First-principles data

| Compound | Symmetry | Case | Theory | Remark | Uniaxial stress, positive in tension [GPa] |
|---|---|---|---|---|---|
| CuGaRbN2 | P-4m2 | uniaxial strain ε = +2% along [001] | DFT (LDA) | doubtful | 1.601 |
| SiGe5N8 | Pm | -1.5% uniaxial strain along [010] | DFT-PBEsol | - | -6.085 |